At the DFT-r2SCAN level, PtPdBr₄ (#2) shows a formation enthalpy of -0.37 eV atom⁻¹.
At the r²SCAN+U level, Co₂Cs₂O₅ (#160) shows a ρ of 4.01 g/cm3 and an E_compound − E_competing phases of 111 meV per atom.
According to r²SCAN+rVV10, Cu₂RbI₂Br (#63) has a net magnetic moment μ of 0.00 Bohr magnetons per atom.
At the DFT-PBE level, AgCl₉ (#1) shows a net magnetic moment μ of 0.00 Bohr magnetons per atom.
According to DFT-HSE06, diarsenic tetraiodide (#2) has a calculated bandgap of 2.30 eV.
According to r²SCAN+rVV10, Cr₂Ca₃O₄Br₂ (#139) has a largest atomic magnetic moment of 2.60 μ_B, a saturation magnetization of 0.00 T and an E(lowest non-FM order) − E(FM) of -377 meV per magnetic atom.
According to DFT-PBE, Ni₃Sc₃SbAs₂ (#189) has a net magnetic moment μ of 0.00 Bohr magnetons per atom.
At the r²SCAN+U+rVV10 level, ThMnNa₃Cl₉ (#150) shows a net magnetic moment μ of 0.00 Bohr magnetons per atom.